Computed values

At the DFT (r2SCAN) level, EuCrH5 (Pnma) shows a modulus of the chromium nuclear quadrupole coupling e²Qq/h of 7.45 MHz and a highest ν_NQR(Cr) of 3.91 MHz.
At the DFT (r2SCAN) level, trigonal Au2Ga2ScSr (P-3m1) shows a modulus of the scandium nuclear quadrupole coupling e²Qq/h of 8.13 MHz, a highest ν_NQR(Sc) of 1.74 MHz, an electric field gradient Vzz at Ga of 11.5 ×10²¹ V/m², a (Vxx − Vyy)/Vzz at the Ga site of 0.00, a modulus of the gallium nuclear quadrupole coupling e²Qq/h of 47.4 MHz and a highest ν_NQR(Ga) of 23.7 MHz.
At the DFT (r2SCAN) level, monoclinic CoPd2Y6 (P21/c) shows a modulus of the palladium nuclear quadrupole coupling e²Qq/h of 129 MHz and a highest ν_NQR(Pd) of 34.3 MHz.
According to DFT (r2SCAN), hexagonal NScZr (P-6m2) has a modulus of the nitrogen nuclear quadrupole coupling e²Qq/h of 0.071 MHz and a highest ν_NQR(N) of 0.053 MHz.
At the r²SCAN+rVV10 level, SrCaTe2 (P4/mmm) shows a modulus of the calcium nuclear quadrupole coupling e²Qq/h of 0.033 MHz and a highest ν_NQR(Ca) of 0.007 MHz.
At the DFT (r2SCAN) level, tetragonal As2Au2La (I4/mmm) shows a modulus of the arsenic nuclear quadrupole coupling e²Qq/h of 130 MHz and a highest ν_NQR(As) of 64.8 MHz.
At the DFT (r2SCAN) level, tetragonal AsKLi2O4 (I-42m) shows a modulus of the lithium nuclear quadrupole coupling e²Qq/h of 0.224 MHz, a highest ν_NQR(Li) of 0.112 MHz, an electric field gradient Vzz at As of -1.58 ×10²¹ V/m², a (Vxx − Vyy)/Vzz at the As site of 0.00, a modulus of the arsenic nuclear quadrupole coupling e²Qq/h of 11.9 MHz and a highest ν_NQR(As) of 5.93 MHz.
According to DFT (r2SCAN), rhombohedral Na2O8Ti3Zn (R3m) has a modulus of the titanium nuclear quadrupole coupling e²Qq/h of 28.0 MHz and a highest ν_NQR(Ti) of 5.96 MHz.
According to DFT (r2SCAN), Zr2CoPt9 (P4/mmm) has a modulus of the cobalt nuclear quadrupole coupling e²Qq/h of 30.8 MHz and a highest ν_NQR(Co) of 6.61 MHz.
At the r²SCAN+rVV10 level, orthorhombic BiCs2Sb2 (Fmmm) shows a modulus of the antimony nuclear quadrupole coupling e²Qq/h of 388 MHz and a highest ν_NQR(Sb) of 112 MHz.
According to r²SCAN+U, rhombohedral B2KO6U (R-3) has a modulus of the boron nuclear quadrupole coupling e²Qq/h of 2.59 MHz, a highest ν_NQR(B) of 1.29 MHz, an electric field gradient Vzz at O of 5.35 ×10²¹ V/m², a (Vxx − Vyy)/Vzz at the O site of 0.99, a modulus of the oxygen nuclear quadrupole coupling e²Qq/h of 3.31 MHz and a highest ν_NQR(O) of 0.878 MHz.
At the r²SCAN+rVV10 level, monoclinic CeKLiSe3 (P21/m) shows a modulus of the lithium nuclear quadrupole coupling e²Qq/h of 0.038 MHz, a highest ν_NQR(Li) of 0.021 MHz, an electric field gradient Vzz at Ce of 7.21 ×10²¹ V/m² and a (Vxx − Vyy)/Vzz at the Ce site of 0.20.
According to DFT (r2SCAN), tetragonal HfLa2Mg (P4/mmm) has a modulus of the magnesium nuclear quadrupole coupling e²Qq/h of 0.920 MHz, a highest ν_NQR(Mg) of 0.276 MHz, an electric field gradient Vzz at Hf of 13.0 ×10²¹ V/m², a (Vxx − Vyy)/Vzz at the Hf site of 0.00, a modulus of the hafnium nuclear quadrupole coupling e²Qq/h of 1063 MHz and a highest ν_NQR(Hf) of 228 MHz.
According to DFT (r2SCAN), tetragonal MoNbRhTi (P4mm) has a modulus of the niobium nuclear quadrupole coupling e²Qq/h of 7.09 MHz, a highest ν_NQR(Nb) of 1.18 MHz, an electric field gradient Vzz at Mo of 7.83 ×10²¹ V/m², a (Vxx − Vyy)/Vzz at the Mo site of 0.00, a modulus of the molybdenum nuclear quadrupole coupling e²Qq/h of 4.16 MHz and a highest ν_NQR(Mo) of 1.25 MHz.
At the r²SCAN+U level, CuMgSi2O6 (C2/c) shows a modulus of the magnesium nuclear quadrupole coupling e²Qq/h of 17.4 MHz, a highest ν_NQR(Mg) of 5.23 MHz, an electric field gradient Vzz at Si of -3.73 ×10²¹ V/m² and a (Vxx − Vyy)/Vzz at the Si site of 0.43.
According to r²SCAN+rVV10, monoclinic BaCa2LaTe4 (P2/m) has a modulus of the lanthanum nuclear quadrupole coupling e²Qq/h of 6.33 MHz and a highest ν_NQR(La) of 1.35 MHz.
At the DFT (r2SCAN) level, trigonal FeIO6Sr (P312) shows a modulus of the oxygen nuclear quadrupole coupling e²Qq/h of 8.12 MHz and a highest ν_NQR(O) of 2.40 MHz.
According to DFT (r2SCAN), cubic La4MgRu (F-43m) has a modulus of the ruthenium nuclear quadrupole coupling e²Qq/h of 73.4 MHz and a highest ν_NQR(Ru) of 22.0 MHz.
According to DFT (r2SCAN), tetragonal CuKNa2O2 (I4mm) has a modulus of the sodium nuclear quadrupole coupling e²Qq/h of 5.38 MHz, a highest ν_NQR(Na) of 3.00 MHz, an electric field gradient Vzz at Cu of -10.7 ×10²¹ V/m², a (Vxx − Vyy)/Vzz at the Cu site of 0.00, a modulus of the copper nuclear quadrupole coupling e²Qq/h of 57.0 MHz and a highest ν_NQR(Cu) of 28.5 MHz.
At the r²SCAN+rVV10 level, orthorhombic potassium tetrabromoindate (Pnna) shows a modulus of the indium nuclear quadrupole coupling e²Qq/h of 67.2 MHz and a highest ν_NQR(In) of 11.1 MHz.
According to r²SCAN+rVV10, monoclinic AlBaLaTe4 (P21/m) has a modulus of the lanthanum nuclear quadrupole coupling e²Qq/h of 42.7 MHz, a highest ν_NQR(La) of 8.33 MHz, an electric field gradient Vzz at Al of -0.34 ×10²¹ V/m², a (Vxx − Vyy)/Vzz at the Al site of 0.79, a modulus of the aluminum nuclear quadrupole coupling e²Qq/h of 1.22 MHz and a highest ν_NQR(Al) of 0.334 MHz.
At the DFT (r2SCAN) level, tetragonal CuIn6La (P4/mmm) shows a modulus of the copper nuclear quadrupole coupling e²Qq/h of 4.61 MHz and a highest ν_NQR(Cu) of 2.31 MHz.
According to r²SCAN+U+rVV10, monoclinic Br6CrH2 (C2/c) has a modulus of the hydrogen nuclear quadrupole coupling e²Qq/h of 0.120 MHz and a highest ν_NQR(H) of 0.091 MHz.
According to r²SCAN+U, monoclinic CrCuIrO6 (Cc) has a modulus of the chromium nuclear quadrupole coupling e²Qq/h of 16.0 MHz and a highest ν_NQR(Cr) of 8.08 MHz.